Simulation summary

## Rb2Pt3Se4 in Fmmm
optB88-vdW results
formation energy: -0.68 eV per atom

## V2B3 in Cmcm
AM05 results
remark: doubtful: it includes the strain energy of another functional's geometry
formation energy: -0.87 eV per atom
lab value: formation enthalpy = -345.18 kJ/mol (298 K)

## Nb4FeCu in P4/nbm, SL with (m, n) = (1, 1)
PBEsol results
formation energy: -0.02 eV per atom

## MgZnSi in Pmmn, SL with (m, n) = (2, 2)
HSE06 results
formation energy: -0.01 eV per atom

## ZrTiMo2Mg2C2 in P3m1, 2 + 2 superlattice
PBEsol results
formation energy: -0.28 eV per atom

## CrFeSi2 in Fm-3m
LDA results
remark: doubtful
formation energy: -0.35 eV per atom

## VPdPt in Pmmn, 2 + 2 superlattice
rSCAN results
remark: doubtful: it includes the strain energy of another functional's geometry
formation energy: -0.45 eV per atom

## Y2CrFeIn in Pmmm, SL with (m, n) = (1, 1)
OFR2 results
remark: doubtful: it includes the strain energy of another functional's geometry
formation energy: -0.06 eV per atom